Computed values

[DFT-r2SCAN] BiDyNa2S4 (P2/m, #10): volume per atom = 23 Å^3/atom
[DFT-r2SCAN] ZnLiRbH4 (P2_1/m, #11): volume per atom = 14 Å^3/atom